First-principles data

1. H3OCl, nanosheet: HSE06 computed largest energy gap near the Fermi level 7.237 eV, computed E_gap (HOMO-LUMO) 7.237 eV
2. C54 TiSi2 (Fddd), under +2.4% of biaxial strain in the (001) plane: AM05 electronic DOS in a window of about ±0.4 eV centered on the Fermi energy 0.366 states/eV per atom
3. FeMn (Pm-3m), (110) surface, 5.9 Å film: PBEsol degree of spin polarisation around EF 25.42 %
4. R8 Ge (R-3), As substituting for Ge (site 2 of 2), 1 in 32: r²SCAN unit-cell edge length a 9.918 Å, c-axis length 5.926 Å, avg. dopant–NN distance (4 neighbors) 2.546 Å, volume change per atom 0.797 %
5. nevskite (BiSe) (P-3m1), neutral C interstitial, 36-atom cell: LDA (remark: doubtful: the moment doesn't fit the electron count, so bands are partly filled on this k-mesh) total magnetic moment per cell 1.329 Bohr magnetons, maximum atom-resolved spin moment 0.452 Bohr magnetons
6. Al3InPAs3 (Pm): PBEsol ρ_calc 3.999 g/cm^3, nearest-neighbor distance averaged over all atoms 2.439 Å, unit-cell edge length a 5.715 Å, unit-cell parameter b 4.045 Å, c-axis length 8.109 Å, ∠(a, c) of the conventional cell 90.11 degrees
7. L12 PdCu3 (Pm-3m), (111) surface, 4.2 Å film: PBEsol specific surface energy 1.70 J/m2
8. TiMoSi (Ima2), Ta substituting for Mo, 12.5% Ta: r²SCAN unit-cell edge length a 4.957 Å, unit-cell parameter b 6.033 Å, c-axis length 5.977 Å, avg. dopant–NN distance (15 neighbors) 2.949 Å, volume change per atom 0.731 %
9. Al2CuNi(110) surface (P4/mmm), 4.1 Å film: PBEsol specific surface energy 1.52 J/m2
10. BiSbTe3 (R3m), sheet, 3 layers: PET-MAD-S 1.6+D3(BJ) (machine-learned potential) cleavage energy Ecl 0.35 J/m2
11. HfTaSe4 (P2/m): optB88-vdW (remark: doubtful: it includes the strain energy of another functional's geometry) formation energy per atom -1.08 eV per atom
12. PbCdTe2 (R3m): r2SCAN+D3(BJ) computed lowest direct band-gap energy E_dir 0.977 eV
13. MoWS4 (P-6m2), bismuth incorporated on the molybdenum sublattice (Bi(Mo)), 1 in 4: HSE06 (remark: doubtful) total magnetic moment per cell 1 Bohr magnetons
14. SnSi3(10-10) surface (P-3m1), 10.5 Å film, hydrogen-capped: PBE E_vac − E_CBM 3.95 eV
15. Ga4Te2SeS (Cm): rev-vdW-DF2 directional harmonic mean hole mass ⟨1/mh*⟩⁻¹ 0.283 m_e
16. SnCu2Ag(001) surface (Cmcm), 11.0 Å film: PET-OMAD-S (machine-learned potential) specific surface energy 0.93 J/m2